First-principles data

1. non-crystalline In-Zn oxide of metal composition In:Zn = 1:5, Zn atom (bonded to 4 O; 3.45 Å from the defect) at an O vacancy (charge +2; the missing O was bonded to 4 Zn; nearest metals Zn at 2.1 Å, Zn at 2.4 Å, Zn at 2.5 Å, Zn at 3.1 Å and Zn at 3.2 Å): r²SCAN (remark: such values missed their lab check; a learned potential made the glass; includes a lasting rearrangement of the glass) electric quadrupole interaction constant C_Q(⁶⁷Zn) -14.5 MHz, η_Q 0.56
2. non-crystalline Ga-Zn oxide of metal composition Ga:Zn = 1:5, Zn atom (bonded to 4 O at 1.90 to 2.14 Å), quenched, defect-free, sample ID 6: HSE06 on r²SCAN geometries (remark: such values missed their lab check; a learned potential made the glass) electric quadrupole interaction constant C_Q(⁶⁷Zn) 25.3 MHz